{"compound": "rupture of the Si–O bond of SiF3-OSiH3 (a molecular model of SiO2) on attack by acetic acid in water", "system": "associative pathway, 3 additional explicit waters, etchant concentration 1 mol/L", "method": "LC-ωPBE-D3(BJ)/SMD//B3LYP-D4", "remark": "this method missed its lab check; the change with temperature is unreliable", "per-bond log10 TST rate (rate in s⁻¹) for 1 M etchant at T = 80 °C": 3.3}
{"compound": "bixbyite diindium trioxide", "space_group": "Ia-3", "system": "nitrogen–zinc complex (N_O–Zn_In), charge +3, C1 symmetry, local vibrational mode: the highest of 3", "method": "r²SCAN", "remark": "its lab check passed, but had no case like this", "harmonic wavenumber ν̃ [cm⁻¹]": 1125, "harmonic LVM frequency (defect nitrogen as ¹⁵N instead of ¹⁴N) [cm⁻¹]": 1104}
{"compound": "CH4 at Al-terminated ZrAl3(110) (D0₂₃ phase)", "method": "rev-vdW-DF2", "remark": "this method missed its lab check", "surface binding energy of the adsorbate, Eb (negative if bound) [eV]": -0.13}
{"compound": "tetragonal (P42/nmc) Hf0.5Zr0.5O2 with Ba on 3.12% of the cation sites and compensating vacancies on 1.56% of the O sites", "system": "clamped to the polar phase's (111) plane at +3% biaxial strain, in its own lowest orientation, one quasi-random Zr16Hf15BaO63 cell", "method": "GGA-PBEsol", "remark": "the same calculation in r2SCAN+rVV10 missed its lab check; the tetragonal cell is distorted, and is tetragonal only on average", "relative energy with respect to the ferroelectric Pca2_1 film [meV per formula unit]": 21.7}
{"compound": "In-Ga-Zn oxide (amorphous, 4:1:1 metal atomic ratio)", "system": "O atom (neighbours Ga at 1.88 Å (which has 4 O), In at 2.20 Å (5 O), In at 2.22 Å (6 O), In at 2.32 Å (6 O)), defect-free, melt-quenched sample 7, broadened by 1 eV, energy scale aligned to the experimental peak of ZnO", "method": "r2SCAN with a full core hole", "remark": "not checked against measurements; a learned potential made the glass", "O K-edge absorption cross section at the 1st of 3 peaks [Mb]": 1.27, "oxygen K-edge photoabsorption cross section at peak 2 of 3 [Mb]": 0.90, "peak absorption cross section σ_peak at the oxygen K edge (3rd peak out of 3) [Mb]": 0.69}
{"compound": "monoclinic ZrO2", "space_group": "P21/c", "system": "La on Zr's site next to Ti on Zr's site, charge 0, spin 1/2, about C1 symmetry, nucleus: O with 1 O at 2.16 Å and 3 Zr at 2.16 to 2.20 Å, with the most spin", "method": "DD-PBE0 on HSE06 geometries", "remark": "a lower, rearranged state exists", "a_iso(¹⁷O) [MHz]": -59.0, "A_dip(¹⁷O) (A∥ = A_iso + 2A_dip) [MHz]": -99.0, "CQ(¹⁷O) [MHz]": -9.44, "atomic spin population (Voronoi partitioning) [electrons]": 0.617}
{"compound": "the gas-phase abstraction Ir(EtCp)(CO)2 + O → Ir(cyclo[C(CHCH3)CHCHCHCH])(CO)2 + OH", "method": "r2SCAN-D4//ωB97X-D3(BJ)", "remark": "the same calculation in ωB97M-V missed its lab check on activation energies", "activation enthalpy at 298 K relative to the separated reactants on the triplet surface [kJ mol⁻¹]": -81.6}
{"compound": "argon at the Σ5 (310)[001] symmetric tilt grain boundary in bcc molybdenum", "system": "solute on the Mo site 1.5 Å away from the interface plane, boundary area of 0.78 nm² per solute atom", "method": "r²SCAN", "remark": "this method missed its lab check", "solute segregation energy, referenced to a substitutional site in bulk Mo (negative values favour segregation) [eV]": -1.39}
{"compound": "amorphous indium-zinc oxide (5:1 In:Zn)", "system": "O atom (bonded to 3 In and 1 Zn at 2.13 to 2.27 Å), melt-quench model no. 5, without defects", "method": "HSE06 on r2SCAN geometries", "remark": "such values missed their lab check; a learned potential made the glass", "¹⁷O quadrupole coupling constant (C_Q) [MHz]": -2.96}
{"compound": "hydrogenated amorphous silicon carbide (SiC:H) with 42% H (modelled as Si40C44H60)", "system": "reaction Si-C + H2S → Si-SH + H-C of one molecule with one Si-C bond, at one 1.9 Å bond picked for a low transition state, with the attacked Si bonded to 4 C, and the leaving C to 4 Si at angles of 86°, 121° and 122° to the bond", "method": "rev-vdW-DF2 on r2SCAN+rVV10 geometries", "remark": "not checked against measurements; the glass is a bond-switching model", "reactant complex energy with respect to the isolated molecule and the empty glass [eV]": 0.33}
{"compound": "B_W substitutional defect in amorphous W39Si23N38", "system": "averaged over the different sites", "method": "PBEsol on r2SCAN geometries", "remark": "not checked against measurements; a learned potential made the glass; sites were chosen for an easy hop of the host's atom", "barrier to jump into a neighbouring W vacancy [eV]": 1.10}
{"compound": "zirconium disilicide", "space_group": "Cmcm", "system": "Cl at a vacancy trap on the Si sublattice, energetically preferred Si site, 10 Si and 4 Zr in the coordination shell of Cl", "method": "PBEsol on rescaled r2SCAN geometries", "remark": "not checked against measurements; includes the vacancy's move to another kind of site", "Eb of interstitial Cl to the vacancy (no ZPE, Eb > 0 for attraction) [eV]": 3.80, "Eb(Cl–vacancy) for interstitial Cl (positive = bound, incl. r²SCAN ZPE) [eV]": 3.81}